Calculated properties

intermetallic Ru3PtAl4 (No. 47) | HSE | D(E) averaged from about 0.2 eV below to about 0.2 eV above EF: 0.234 states/eV per atom | G_VRH: 128.3 GPa | Young's modulus (Voigt–Reuss–Hill average): 323.2 GPa | Voigt-Reuss-Hill Poisson ratio ν_VRH: 0.259 | longitudinal acoustic velocity (polycrystalline average): 6.463 km/s | shear sound speed (polycrystalline): 3.684 km/s
C18H10I2N2 (No. 14) | rVV10 | hole eff. mass (directional harmonic avg.): 2.239 m_0 | G_VRH: 5.14 GPa | Young's modulus (Voigt–Reuss–Hill average): 13.89 GPa | Voigt-Reuss-Hill Poisson ratio ν_VRH: 0.350
lithium aluminum boride (LiAl2B6) (No. 191) | GGA-PBEsol | D(E) averaged from about 0.2 eV below to about 0.2 eV above EF: 0.167 states/eV per atom
barium strontium magnesium sulfide (Ba2SrMgS4) (No. 10) | r²SCAN | avg. NN distance at the Mg site (6 neighbors): 2.845 Å